Compound; Space group; Theory; Remark; Result
KSrRuO4; P4/nmm; r2SCAN; -; "largest atom-resolved magnetic moment 1.29 μ_B; magnetic polarization J 0.00 T; FM stabilisation energy against the most favourable competing order -90.7 meV per magnetic atom"
(ClOF3)2(Cl2); P-1; HSE06; -; calculated band gap 3.67 eV
InAl5Se8; C2; HSEsol; -; formation energy from the elements -0.91 eV per atom
Be2TiO4; R-3; r2SCAN; -; volume 9.8 Å³/atom
Rb2NaVO4; Cmc21; r2SCAN; -; volume 18.9 Å³/atom
FeCrBr4; P2/c; r2SCAN+U+rVV10; -; formation energy from the elements -0.89 eV per atom
Na2Ag2SnO4; C2/m; r2SCAN; -; net magnetic moment μ 0.00 μB/atom
LiNi2FeO4; I4/mmm; r2SCAN+U; -; calculated minimum direct band gap 2.59 eV
Sr2NiRuO6; Fm-3m; r2SCAN; -; "largest atom-resolved magnetic moment 1.51 μ_B; magnetic polarization J 0.39 T; unsigned degree of spin polarisation at EF 100 %; FM stabilisation energy against the most favourable competing order 23.2 meV per magnetic atom"
Pr2O2Te; I4/mmm; r2SCAN+rVV10; 4f levels left out; calculated minimum direct band gap 2.61 eV
LuPtSn; F-43m; PBEsol; -; formation energy from the elements -1.02 eV per atom
Ni2Al; Cmmm; derived from the RPA on formation and cohesion (on PBEsol's orbitals); -; mass-specific heat of formation −ΔHf/m from the RPA 0.901 kJ/g